Calculated properties

DD-PBE0 on HSE06 geometries predicts that Ti-site Cr in tetragonal O3SrTi (charge 0, spin 1, about C1 symmetry, nucleus: O with 1 Cr at 1.81 Å, 1 Ti at 2.12 Å and 2 Sr at 2.63 to 2.67 Å, 1.81 Å from the atom with the most spin) (remark: some of the distortion may be the host's own; the sign means little, as η is near 1) has a ¹⁷O nuclear quadrupole coupling e²Qq/h of 3.20 MHz.

r²SCAN on HSE06 geometries gives Si-site Ga adjacent to O-site S in low quartz (O2Si) (charge +2, spin 1/2, about C1 symmetry, nucleus: O with 1 S at 1.58 Å and 1 Si at 1.74 Å, 1.58 Å from the atom with the most spin) a ¹⁷O nuclear quadrupole coupling e²Qq/h of -9.80 MHz and a Voronoi spin population of the atom of 0.174 electrons.

r²SCAN on HSE06 geometries predicts that Hf-site Sc in HfO4Zr (space group Pc, #7) (polar orthorhombic phase, Hf and Zr in alternate (001) planes, charge 0, spin 1/2, about C1 symmetry, nucleus: O with 1 Sc at 2.16 Å, 1 Hf at 2.25 Å and 1 Zr at 2.27 Å, with the most spin) (remark: a lower, rearranged state exists) has a ¹⁷O nuclear quadrupole coupling e²Qq/h of -12.0 MHz and a Voronoi spin population of the atom of 0.718 electrons.

r²SCAN on HSE06 geometries gives Y-site Hf adjacent to Y-site Hf in C-type O3Y2 (charge -1, spin 1/2, on the Y site with 6 O at a mean 2.28 Å and the Y site with 6 O at a mean 2.28 Å, about C1 symmetry, nucleus: O with 4 Y at 2.23 to 2.34 Å, 2.27 Å from the atom with the most spin) a ¹⁷O nuclear quadrupole coupling e²Qq/h of -0.74 MHz and a Voronoi spin population of the atom of 0.054 electrons.

r²SCAN on HSE06 geometries predicts that Ti-site Pt in rutile O2Ti (charge +2, spin 1, about C1 symmetry, nucleus: O with 3 Ti at 1.91 to 2.00 Å, 2.76 Å from the atom with the most spin) has a ¹⁷O nuclear quadrupole coupling e²Qq/h of 1.45 MHz and a Voronoi spin population of the atom of 0.026 electrons.

r²SCAN on HSE06 geometries predicts that Zr-site Nb adjacent to F in an interstitial position in baddeleyite (O2Zr) (charge -2, spin 1, about C1 symmetry, nucleus: O with 3 Zr at 2.14 to 2.22 Å and 1 Nb at 2.22 Å, 2.22 Å from the atom with the most spin) has a ¹⁷O nuclear quadrupole coupling e²Qq/h of -0.70 MHz and a Voronoi spin population of the atom of 0.058 electrons.

HSE06 predicts that Hf-site Ca adjacent to Hf-site Nb in m-HfO2 (charge -2, spin 1/2, about C1 symmetry, nucleus: O with 3 Hf at 2.08 to 2.28 Å and 1 Nb at 2.27 Å, 2.27 Å from the atom with the most spin) (remark: the sign means little, as η is near 1) has a ¹⁷O nuclear quadrupole coupling e²Qq/h of -0.95 MHz and an asymmetry of the EFG tensor of 0.95.

r²SCAN on HSE06 geometries predicts that La-site Fe in hexagonal La2O3 (space group P-3m1, #164) (charge +3, spin 2, about C1 symmetry, nucleus: O with 1 Fe at 1.73 Å and 3 La at 2.65 to 2.79 Å, 1.73 Å from the atom with the most spin) (remark: this charge is never the stable one; a lower, rearranged state exists; the sign means little, as η is near 1) has a ¹⁷O nuclear quadrupole coupling e²Qq/h of -1.75 MHz.

DD-PBE0 on HSE06 geometries predicts that Hf-site Co in zircon-type HfO4Si (charge 0, spin 5/2, about Cs symmetry, nucleus: O with 1 Si at 1.63 Å, 1 Co at 1.98 Å and 1 Hf at 2.23 Å, 1.98 Å from the atom with the most spin) (remark: the sign means little, as η is near 1) has a ¹⁷O nuclear quadrupole coupling e²Qq/h of -3.08 MHz.

r²SCAN on HSE06 geometries gives Zn-site Ag adjacent to H in an interstitial position in OZn (charge +1, spin 1/2, about Cs symmetry, nucleus: O with 3 Zn at 1.94 to 2.01 Å and 1 Ag at 2.02 Å, 2.02 Å from the atom with the most spin, mean of 2 alike) (remark: sensitive to the k-mesh) a ¹⁷O nuclear quadrupole coupling e²Qq/h of -2.38 MHz and a Voronoi spin population of the atom of 0.138 electrons.

DD-PBE0 on HSE06 geometries predicts that Al-site Hf adjacent to Al-site Hf in corundum (Al2O3) (charge 0, spin 1, about Ci symmetry, nucleus: O with 3 Al at 1.83 to 1.98 Å and 1 Hf at 2.08 Å, 2.08 Å from the atom with the most spin, mean of 2 alike) (remark: the ground state is unsure; the sign means little, as η is near 1) has a ¹⁷O nuclear quadrupole coupling e²Qq/h of -2.04 MHz.

r²SCAN on HSE06 geometries predicts that Mg-site Sc adjacent to a vacant Mg site in MgO (charge +1, spin 1, about C2v symmetry, nucleus: O with 6 Mg at 2.08 to 2.14 Å, 2.94 Å from the atom with the most spin, mean of 4 alike) (remark: HSE06, which gave the structure, may spread the hole too far) has a ¹⁷O nuclear quadrupole coupling e²Qq/h of -0.70 MHz and a Voronoi spin population of the atom of 0.035 electrons.

r²SCAN on HSE06 geometries predicts that Ga-site Li adjacent to O-site S in beta-Ga2O3 (charge -1, spin 1/2, on the Ga site with 4 O at a mean 1.84 Å and the O site with 3 Ga at a mean 1.91 Å, about Cs symmetry, nucleus: O with 4 Ga at 1.87 to 2.09 Å, 3.03 Å from the atom with the most spin, mean of 2 alike) (remark: this charge is never the stable one) has a ¹⁷O nuclear quadrupole coupling e²Qq/h of -2.48 MHz and a Voronoi spin population of the atom of 0.025 electrons.

r²SCAN on HSE06 geometries gives Ge-site Ga in rutile GeO2 (space group P42/mnm, #136) (charge 0, spin 1/2, about Cs symmetry, nucleus: O with 2 Ge at 1.97 to 2.00 Å and 1 Ga at 2.06 Å, with the most spin) a ¹⁷O nuclear quadrupole coupling e²Qq/h of -3.02 MHz and a Voronoi spin population of the atom of 0.461 electrons.

DD-PBE0 on HSE06 geometries predicts that an oxygen divacancy in O4SiZr (space group I41/amd, #141) (charge +1, spin 1/2, about C2v symmetry, nucleus: O with 1 Si at 1.65 Å and 2 Zr at 2.12 to 2.25 Å, 3.85 Å from the atom with the most spin, mean of 2 alike) (remark: the sign means little, as η is near 1) has a ¹⁷O nuclear quadrupole coupling e²Qq/h of 3.27 MHz.